DFT (r2SCAN) run on Hf2ZrMn (P4/mmm) finished: heat of formation = 0.0 eV atom⁻¹
DFT (r2SCAN) run on MnWSc (Imma) finished: heat of formation = 0.0 eV atom⁻¹